DFT results

## Li9Mg7N8 (F-43m)
DFT (r2SCAN) results
formation energy: -0.70 eV/atom

## SrFeScO4 (P2_1/m)
r²SCAN+U+rVV10 results
formation energy: -2.89 eV/atom

## AgTcCl6 (P-1)
r²SCAN+rVV10 results
density: 3.88 g/cm³
energy above competing phases: -1 meV/atom
cohesive energy: 3.07 eV/atom
states at Fermi level: 0.48 per eV per atom

## KB3CN2 (Amm2)
DFT (r2SCAN) results
formation energy: -0.92 eV/atom